InGaN2 (P3m1)
functional: DFT-PBE
cell length a: 3.398 Å
length of lattice vector c: 11.12 Å
crystal density: 6.345 g/cm³
mean nearest-neighbour (NN) spacing: 2.034 Å